Simulation summary

Within r2SCAN+rVV10, Fm3̄m ThSe(100)/Fm3̄m K₂S(110) (remark: this method failed a lab check: work of separation) is found to have a work of separation of 0.57 J/m².

Within r2SCAN+rVV10, Pnma MoO3(100) on F-43m ZnSe(110) is found to have a work of separation of 0.28 J/m², a shortest distance across of 2.15 Å and an interface dipole of 0.40 eV.

R32 Ni₃S₂(101̄1)/Fm3̄m Rh₂P(100) was studied in r2SCAN+rVV10, where its work of separation equals 3.01 J/m², its shortest distance across equals 2.32 Å and its contact potential equals 0.19 eV.

Cmcm Sr₂Ta₂O₇(010)/P6₃/mmc TlInS₂(101̄2) was studied in r2SCAN+rVV10, where its work of separation equals 0.52 J/m², its shortest distance across equals 2.17 Å and its interface dipole equals 0.59 eV.

Within r2SCAN+rVV10, Fm3̄m Ca(100)/P4/nmm CaHI(001) (remark: this method failed a lab check: work of separation) is found to have a work of separation of 0.24 J/m².

Within r2SCAN+rVV10, P6₃mc CdSe(101̄0)/P6₃/mmc GaS(0001) is found to have a work of separation of 0.18 J/m², a shortest distance across of 3.36 Å and an interface dipole of 0.15 eV.

Within r2SCAN+rVV10, P21/c La2SiO5(100) on P4/nmm Ba2OTe(001) is found to have a work of separation of 0.89 J/m², a shortest distance across of 2.89 Å and an interface dipole of -0.82 eV.

Within r2SCAN+rVV10, Imma SiB₃(110)/P4₂/mmc PtS(110) is found to have a work of separation of 2.56 J/m², a shortest distance across of 1.88 Å and an interface dipole of -1.02 eV.